Computed values

- Pt2Zn (I4/mmm), (103) face: r²SCAN work function 5.27 eV
- orthorhombic CaTiO3 (Pnma): DD-r2SCANH calculated band-gap energy 4.32 eV; vs expt.: band gap 3.6 eV (approximate)
- GaAsO4 (P-421m): r²SCAN magnetic moment per atom 0.00 μ_B/atom
- Mg3TeSe2 (P-3m1), (12-32) face: r²SCAN surface energy σ 0.46 J/m²
- Ni6Sn5 (C2/c), interstitial H atom (H_i): r²SCAN H–host binding energy for a single guest atom -0.34 eV, ΔV_rel(H_i) 3.8 Å^3, change in total magnetic moment of the cell on adding one H atom 0.00 μB
- RuOsTe4 (P21212): r2SCAN+rVV10 density 9.68 g/cm3, energy above the lowest-energy combination of other phases 0 meV atom⁻¹, cohesive energy of the solid 4.50 eV per atom
- Li2Mo3Se4 (P1): r2SCANh calculated band-gap energy 2.05 eV
- Zr2Ta2PbSnC3 (P3m1): r²SCAN density 10.57 g/cm3, cohesive energy of the solid 6.86 eV per atom, D(E_F) 0.219 per eV per atom
- LuY4Co4Al3 (Pm): r²SCAN modulus of rigidity (G) 40 GPa, Young's modulus (Y) 100 GPa
- Na9Ba10AgTe10F10 (P-4), K on the Ba site (K_Ba): r2SCAN+rVV10, against HSE06's band edges acceptor transition level of the dopant relative to the valence-band maximum 0.60 eV, ionization energy of the deepest defect level, measured from the nearer band edge 0.60 eV
- Ta5S (P4/nmm): r2SCAN+rVV10 density 14.87 g/cm3, energy above the lowest-energy combination of other phases 28 meV atom⁻¹, cohesive energy of the solid 7.82 eV per atom, D(E_F) 0.69 per eV per atom
- Sc3Hf6Co8 (P4/m): r²SCAN density 10.12 g/cm3, energy above the lowest-energy combination of other phases 51 meV atom⁻¹, cohesive energy of the solid 5.51 eV per atom, D(E_F) 0.44 per eV per atom
- ThTeS (P4/nmm): HSE calculated band-gap energy 0.86 eV
- Zn2RuCl6 (C2/m), interstitial H: the study of a defect (r2SCAN+rVV10, against HSE06's band edges) mid-gap defect formation energy in the most favourable chemical-potential limit 2.03 eV
- NaLiZnB2O5 (P-1): HSE calculated band-gap energy 5.71 eV
- Sc3In2N2 (P-3m1): r²SCAN density 5.73 g/cm3, cohesive energy of the solid 5.13 eV per atom, D(E_F) 0.285 per eV per atom